Q: What does PBEsol give for La on C's site in 3C-SiC (space group F-43m) (charge +3, La relaxed off the site) (remark: from a small supercell, whose images affect the defect strongly)?
A: The on-site force constant of La along the softest direction is 8.1 eV/Å², the on-site IFC of La (intermediate axis) is 21.0 eV/Å² and the largest eigenvalue of the on-site force-constant matrix of La is 28.7 eV/Å².